SrV2As2 [I4/mmm]
functional: DFT (r2SCAN)
lightness (L*): 64
a* coordinate in CIELAB color space: 6
b*: -5
C*ab: 8

MgHf6Zr [Amm2]
functional: DFT (r2SCAN)
lightness (L*): 78
a* coordinate in CIELAB color space: 0.00
b*: -1
C*ab: 1

La3Ni4Sb4 [Immm]
functional: DFT (r2SCAN)
lightness (L*): 71
a* coordinate in CIELAB color space: 0.00
b*: 3
C*ab: 3

Cu3ZnGa [Cmcm]
functional: DFT (r2SCAN)
lightness (L*): 85
a* coordinate in CIELAB color space: 7
b*: 13
C*ab: 15